crystal	space group	case	method	remark	average Fermi velocity [×10⁵ m/s]
ZrNi2Si2	No. 139	r2SCAN-relaxed structure	HSE	-	7.44
Pt9Cu3B5	P-62m	r2SCAN structure	r2SCAN with spin–orbit coupling	-	4.54
TaNiB2	No. 62	r2SCAN-relaxed structure, b < a < c	GGA-PBEsol	-	4.19
boron carbide (B13C2)	-	r2SCAN-relaxed structure	LAK	-	3.93
Au2Be	No. 139	r2SCAN-relaxed structure	r2SCAN with spin–orbit coupling	-	12.6
B2 PdBe	Pm-3m	r2SCAN structure	r²SCAN	the lattice has imaginary phonons at 295 K in one or more functionals	8.65
Zr3Cu4Si6	No. 139	r2SCAN-relaxed structure	HSE	-	7.31
ZrSn2	No. 70	r2SCAN-relaxed structure, a < b < c	r²SCAN	-	8.12